Simulation summary

| compound | symmetry | case | functional | result | lab value |
|---|---|---|---|---|---|
| MgSrLi8B4O12 | P2/m | - | PBEsol | computed band-gap energy 4.41 eV | - |
| Sb2SeTe2 | R3m | under biaxial strain of +1.6% in the (0001) plane, other dimensions fixed | PBE+D3(BJ) | mean nearest-neighbour distance 2.975 angstrom; shortest bond length from Te to its first coordination sphere 3.005 angstrom; maximum first-shell bond length around tellurium 3.193 angstrom | - |
| Ta2O5 | Pmmn | - | SevenNet-l3i5 (machine-learned potential) | energy per atom referenced to the I4/mmm structure -124.3 meV per atom | - |
| Hf2HF | P-4m2 | pressure: 6 GPa | PBE | unit-cell edge length a 3.213 angstrom; density 11.53 g/cc; mean nearest-neighbour distance 2.018 angstrom; average of the 2 shortest interatomic distances from the Hf site 1.955 angstrom | - |
| Sr2AsH | P4/mmm | -3% biaxial strain in the (001) plane | PBE | strain component in the direction normal to (001) 0.664 % | - |
| Hf3ZrSe8 | P2/m | - | HSE06@PBE | computed band-gap energy 1.21 eV | - |
| SnS2 | - | 2D form, uniaxial strain εxx = +1%, x ∥ shortest lattice vector | PBEsol0 | ionization potential (IP) 7.76 eV | - |
| B2NP | R3m | -1% biaxial strain in the (0001) plane | GFN1-xTB (tight binding) | lowest ω_opt(Γ) (< 0 if imaginary) 280.9 cm^-1 | - |
| GaAlN2 | P3m1 | - | LDA | atomic volume 10.7 Å³ per atom | - |
| GeSi5N8 | R-3m | at 9 GPa | GFN1-xTB (tight binding) | CBM effective mass 0.38 mₑ | - |
| AlCuTe2 | P3m1 | (0001) in-plane biaxial strain of -2% | PBEsol | unit-cell edge length a 4.149 angstrom; unit-cell parameter c 7.045 angstrom; density 5.465 g/cc; mean nearest-neighbour distance 2.530 angstrom; shortest bond length from Al to its first coordination sphere 2.550 angstrom; maximum first-shell bond length around aluminum 2.692 angstrom | unstrained AlCuTe2 (chalcopyrite, I-42d): density = 5.5 g/cm³ |
| BiSb | P6_3/mmc | - | PBE | N(E) within ~0.2 eV of EF 0.434 states/eV per atom; average electron speed at the Fermi level 7.305 10⁵ m/s | - |